DFT results

RPBE gives rhombohedral MgSnCSe (R3m) (-2.4% uniaxial deformation along [11-20]) an E<sub>strain</sub> of 2.904 meV per atom and a uniaxial stress (+ tensile, − compressive) of -1.730 GPa.
DFT (PBE) predicts that AuIn2 (R3m) (-1.5% uniaxial strain along [0001]) has an a of 3.746 Å, a unit-cell parameter c of 18.72 Å, a density of 9.343 g cm⁻³, a nearest-neighbor distance averaged over all atoms of 2.876 Å, a d<sub>min</sub>(In–first shell) of 2.875 Å and a largest In–ligand distance in the first coordination shell of 2.878 Å. Measurements on unstrained AuIn2 (Fm-3m) find a density of 10.3 g/cm³.